Simulation summary

1. (110) F6 Na1 Rb2 Ru1 surface (space group Fm-3m), 9.0 Å thick film: SevenNet-0 (machine-learned potential) surface energy 0.37 J/m2
2. (101) Hf4 Rh5 Sc1 surface (space group P4/mmm), 9.5 Å thick film: PBEsol surface energy 2.38 J/m2
3. (10-11) Mo4 V1 W8 surface (space group R-3m), 11.4 Å thick film: PET-OMat-S (machine-learned potential) surface energy 3.46 J/m2
4. (010) Bi1 Cs1 Rb1 Tl1 surface (space group Imm2), 9.4 Å thick film: HSE06 (remark: doubtful: it includes the strain energy of another functional's geometry) surface energy 0.19 J/m2
5. (110) Mo4 Ni1 Ta5 surface (space group P4/mmm), 6.8 Å thick film: BEEF-vdW (remark: doubtful: it includes the strain energy of another functional's geometry) surface energy 2.76 J/m2
6. (11-20) Bi1 Ca2 S1 surface (space group R-3m), 6.0 Å thick film: LDA (remark: doubtful: it includes the strain energy of another functional's geometry) surface energy 0.83 J/m2
7. (001) iron trialuminide surface (space group P42/mnm), 6.3 Å thick film: PET-OMat-S (machine-learned potential) surface energy 2.03 J/m2
8. (11-20) Ba2 Rh1 surface (space group P-3m1), 8.8 Å thick film: r2SCAN+SOC (remark: doubtful: it includes the strain energy of another functional's geometry) surface energy 0.37 J/m2